{"compound": "non-crystalline O62.5Al25Si12.5", "system": "native O interstitial, site average", "method": "HSE", "remark": "this method missed its lab check; a learned potential made the glass; HSE06 spreads holes too much in silica", "+1 → 0 charge transition level above the valence band top, atoms fixed in the relaxed structure of charge state +1 [eV]": 3.88, "vertical charge transition level below the CBM, charge +1 to 0 [eV]": 1.86, "-1 → -2 charge transition level above the valence band top, atoms fixed in the relaxed structure of charge state -1 [eV]": 4.67, "vertical charge transition level below the CBM, charge -1 to -2 [eV]": 1.06}
{"compound": "non-crystalline Ge34As26Te40 (at.%)", "method": "r2SCAN+rVV10", "remark": "a learned potential made the glass; its conductivities tend to be high", "minimum thermal conductivity at 300 K (Cahill-Pohl model) [W/mK]": 0.30, "high-temperature k_min from the Cahill model [W/mK]": 0.31, "speed of sound (longitudinal) [km s⁻¹]": 2.55, "transverse speed of sound [km s⁻¹]": 1.41}